Computed values

Compound	Space group	System	Functional	Remark	VBM depth below vacuum [eV]	observed
GeSi$_3$	P$\bar{4}$m2	(100) facet, 13.6-Å-thick slab passivated with hydrogen	HSEsol	-	4.90	-
SrGeTeO$_6$	P312	(11$\bar{2}$0) facet, film thickness 10.2 Å	TASK	-	7.07	-
Sr2ZnPBi	P21/m	(010) surface, 4.5 Å film	HISS+SOC	-	4.29	-
rutile HfO2	P42/mnm	(001) surface, 6.4 Å film	PBEsol	-	6.49	-
BaSn2O3	C2/c	(110) surface, 5.0 Å film	HSE06	-	5.12	-
Hf$_2$PtSe$_3$Te$_3$	Cm	two-dimensional crystal, 2 monolayers	vdW-DF2	doubtful: the cells may differ in a second way, such as a distortion that only some of them made, so their differences needn't come from the stated change	5.04	-
CsAgSe$_4$	P2$_1$2$_1$2$_1$	(100) facet, film thickness 8.6 Å	HSE06	-	4.69	-
ScAlN$_2$	-	slab model of the (001) surface, ~8 Å thick ({100} of the parent cubic lattice), outermost Sc replaced by In	HSE06	-	3.49	-
GaAl3BAs5	Imm2	(010) surface, 7.7 Å film	HSEsol	-	5.42	-
WMo$_2$Se$_3$Te$_3$	-	$\mathrm{Se_{Te}}^{×}$ defect (next to 2 Mo and 1 W) in a sheet, calculated in a cell of 27 atoms	PBEsol	doubtful	4.97	-
Pb$_2$CdSnSe$_4$	R3m	(11$\bar{2}$0) facet, film thickness 6.3 Å	SG4	-	4.49	-
LiCaGaN$_2$	P2$_1$/c	(010) facet, film thickness 3.4 Å	r²SCAN+D4	-	4.14	-
Cd$_6$S$_5$Te	C2	(100) facet, film thickness 6.3 Å	PBEsol	-	5.58	-
MgInBi	F$\bar{4}$3m	(110) facet, film thickness 5.0 Å	HSEsol	-	3.74	-
AlN	P4$_2$/mnm	(110) facet, film thickness 13.1 Å	HLE17	-	6.84	AlN (P63mc): ionisation energy = 9.5 eV (air-exposed epitaxial film, unchanged after sputter and anneal, synchrotron ARUPS)
MnPt$_3$O$_8$	R$\bar{3}$m	two-dimensional crystal, 2 monolayers	rVV10	not the ground state	7.31	-
Sn$_3$S$_5$Se	P31m	two-dimensional crystal, 1-layer	r²SCAN+D3(BJ)	doubtful	6.87	-
Mn$_2$CoO$_6$	C2/m	two-dimensional crystal, 2 monolayers	r²SCAN+D3(BJ)	not the ground state	8.37	-
In2AlP3	Cmc21	(110) surface, 11.9 Å film	HSE06	-	5.86	-
PtSe2	R-3m	sheet, 2 layers	rVV10	-	5.37	-
Li2PdBr6	P-31m	sheet, 2 layers	rVV10	-	7.11	-
Ba$_4$Bi$_2$S	C2/m	(001) facet, film thickness 8.4 Å	HISS+SOC	-	3.10	-
ZnIn4P4S	R3m	(11-20) surface, 4.1 Å film	HSE12s	-	5.88	-
KPF$_6$	R$\bar{3}$	(11$\bar{2}$0) facet, film thickness 7.3 Å	HSE06	-	10.94	-
Sc$_2$CF$_2$	P$\bar{3}$m1	two-dimensional crystal, 4 monolayers	HSE06+D3	-	5.38	-
V4GaS8	F-43m	(001) surface, 4.8 Å film	r²SCAN+rVV10	doubtful	5.35	-
ZnHfN$_2$	P3m1	(11$\bar{2}$0) facet, film thickness 4.8 Å	r2SCAN	-	4.36	-
NiSe2	-	Br substituting for Se in a sheet, 5.56% Br	r2SCAN	-	5.38	-
KTlSe$_2$	I4/mcm	(100) facet, film thickness 12.0 Å	PBEsol	-	5.63	-
RbBeF3	P212121	(001) surface, 6.3 Å film	PBEsol	-	7.33	-
V2MnBr6	C2/m	sheet, 1 layer	r²SCAN+rVV10	not the ground state	5.30	-
Sn$_3$Ge$_2$S$_2$Se$_8$	Cm	two-dimensional crystal, 1-layer	HSE06+D3	doubtful	6.43	-